Computed values

1. CsK2TlCl4 (space group P2/m, no. 10), +1% (010) biaxial strain: DFT (r2SCAN) electron effective mass 0.72 m₀
2. H6SeSBr2 (space group R3m), -1% biaxial strain in the (0001) plane: HSE06+D3 electron effective mass 0.37 m₀
3. Ca5P8 (space group C2/m), +2% biaxial strain in the (001) plane, other dimensions held: MVS electron effective mass 0.51 m₀
4. PbH4 (space group I-43m): HSE06+D3 electron effective mass 2.49 m₀
5. zinc-blende Si0.5Ge0.5 (space group F-43m, no. 216), uniaxial strain ε = +2% along [001]: WC electron effective mass 0.27 m₀
6. C7H3F2N (space group P21/m): rVV10 electron effective mass 2.29 m₀
7. CaTiGe2O7 (space group C2, no. 5): EV93 (remark: doubtful) electron effective mass 3.20 m₀
8. C6H14Se5 (space group C2), at 3 GPa: r2SCAN+D3(BJ) electron effective mass 0.87 m₀
9. PbGeGa2F10 (space group C2): PBEsol+D3(BJ) electron effective mass 0.62 m₀
10. C7H3AtN4 (space group P2_1, no. 4), pressurized to 1.5 GPa: r2SCAN+D3(BJ) (remark: doubtful) electron effective mass 6.25 m₀
11. alpha-CaF2, uniaxial strain ε = +1% along [111]: DFT-PBEsol electron effective mass 0.55 m₀
12. BeSb2 (space group P21/c), at 5 GPa: DFT (r2SCAN) (remark: doubtful) electron effective mass 0.22 m₀